At the r2SCAN+SOC level, a neutral vacant Rh site (Va_{Rh}) (site 1 of 2) in LaSc5Rh4 in P4/mmm (40-atom supercell) shows an electronic density of states near the Fermi level (within about 0.4 eV) of 0.651 states/eV per atom.